Computed values

| Formula | Space group | System | Functional | Result |
|---|---|---|---|---|
| CaHfRh4Si4 | P4/mmm | - | r2SCAN | density ρ 7.83 g/cm^3; formation energy ΔE_cp relative to the most competing phases 25 meV per atom; E_coh 5.89 eV per atom; DOS at E_F 0.21 per eV per atom |
| Er4PSe3 | Cmmm, #65 | - | r2SCAN | shear modulus of elasticity 52 GPa; Young's modulus E 130 GPa |
| L21-Ni2TiAl | - | - | r2SCAN | E_f -0.64 eV per atom |
| calcium-ferrite-type CaGa2O4 | - | - | an estimate of Ce³⁺'s light (r2SCAN+U ΔSCF and a learned potential's force constants) | estimated Ce³⁺ Stokes shift 0.46 eV; estimated PL linewidth of each Ce(III) doublet component at room temperature 274 meV |
| Ti3W13 | Amm2 | (013) surface | r2SCAN | surface energy 3.58 J/m2 |
| Hg4ZnSe5 | R3m, #160 | - | NEVPT2 | Co²⁺ ⁴A_2 → ⁴T_1(F) transition energy 0.637 eV; E(⁴T_1(P)) of Co²⁺ 2.25 eV |
| Y3Pd2Ag3 | P-62m, #189 | - | r2SCAN+rVV10 | shear modulus of elasticity 31 GPa; Young's modulus E 84 GPa |
| Cs3(O2)2 | Fdd2 | - | r2SCAN | compression modulus 25 GPa |
| AgZnGaS3 | Cm, #8 | - | r2SCAN+rVV10 | density ρ 4.56 g/cm^3; formation energy ΔE_cp relative to the most competing phases 22 meV per atom; E_coh 3.57 eV per atom |
| Ba4PdSn11O16 | Pm, #6 | - | r2SCAN | V/N 19.4 Å^3/atom |
| Pd | - | NSP calculation | r2SCAN | E_f 0.01 eV per atom |
| La3Cu2 | I4/mmm | (105) surface | r2SCAN | work function Φ 3.03 eV |
| Ba2YBiO6 | R-3 | (11-20) surface, on: anion | r2SCAN | energy of adsorption E_ad of H bound to an anion -1.97 eV |
| CdGa4As4S | R3m, #160 | - | r2SCAN+rVV10 | largest principal effective mass of holes 6.44 mₑ; splitting between the top two valence bands at the VBM 0.00 eV; closest approach in energy of the top valence band to the next lower band around the VBM 0.00 eV; abs(E_v↑ − E_v↓) 0.00 eV |
| Nd3GaC3 | Pmma, #51 | - | r2SCAN+D4 | shear modulus of elasticity 43 GPa; Young's modulus E 110 GPa |
| MgSb2Te4 | R-3m, #166 | - | r2SCAN+rVV10 | shear modulus of elasticity 20 GPa; Young's modulus E 49 GPa |
| HfZr4N6 | Cmcm, #63 | dilute solid solution of sulfur | r2SCAN | enthalpy of solution of S substituting for N -0.27 eV; ΔH_sol(S on N site) at saturation 1.83 eV; misfit volume of substitutional sulfur on the nitrogen sublattice 12.0 Å³ |
| LaYBi | P4/nmm, #129 | - | r2SCAN | highest magnetic moment on any atom 0.19 μ_B; spontaneous magnetization 0.02 T; magnitude of the spin polarisation of the Fermi-level density of states 42 % |
| Lu3BiO6 | R-3, #148 | - | r2SCAN | total magnetic moment per atom 0.00 μB per atom |
| AuGa | Pnma, #62 | Va_Ga^× defect, Ga-rich limit | r2SCAN | formation energy 0.59 eV |
| AgMgGaTe3 | P-4, #81 | - | HSEsol | total magnetic moment per atom 0.00 μB per atom |
| ZnGa2SnP4 (102) surface | I-42m, #121 | - | r2SCAN | ionisation energy 5.44 eV |
| Hf2GaC | P6_3/mmc, #194 | - | PBEsol | shear modulus of elasticity 108 GPa; Young's modulus E 261 GPa |
| BaPbSi2O6 (010) surface | Cmcm, #63 | atoms: as cut | r2SCAN+rVV10 | semilocal ionization energy 3.26 eV; CBM depth below vacuum (semi-local functional) -1.15 eV |